First-principles data

## bare RuAl(110), surface Ru atom (bonded to 6 Al and 4 Ru, and to Xe of the adsorbate; level with the adsorbate-free surface's top heavy atom) beside reacted XeF2 (split into Xe (on Ru), F (on Al) and F (on Al and Ru)), coverage 1.00 per nm²
RPBE ΔSCF on r²SCAN+rVV10 geometries results
remark: its lab check passed, but had no case like this; other products may be lower
Ru 3d5/2 chemical shift referenced to the substrate's own Ru 3d5/2 line: -0.08 eV

## Ru(0001)-(2×2) with 0.25 ML of O in hcp sites, Ru atom (bonded to 8 C) of intact adsorbed RuCpEt(CO)2, coverage 0.99 × 10¹⁴ cm⁻²
PBEsol ΔSCF on r²SCAN+rVV10 geometries results
remark: not checked against measurements; at best metastable, as a reacted form is lower; less sure for a transition metal in a compound
core-level Ru 3d5/2 binding-energy shift (relative to Ru bonded to 8 C in gaseous RuCpEt(CO)2, after adding the adsorbate-free surface's work function): -1.17 eV

## bare Si(100) p(2×2) surface with tilted dimers, Ru atom (bonded to 9 C, and to Si of the surface) of intact adsorbed RuCp2, coverage 0.85 × 10¹⁴ cm⁻²
PBEsol ΔSCF on r²SCAN+rVV10 geometries results
remark: not checked against measurements; partly dissociated, with a bond stretched by over 18%; less sure for a transition metal in a compound
core-level Ru 3d5/2 binding-energy shift (relative to Ru bonded to 10 C in gaseous RuCp2): -0.09 eV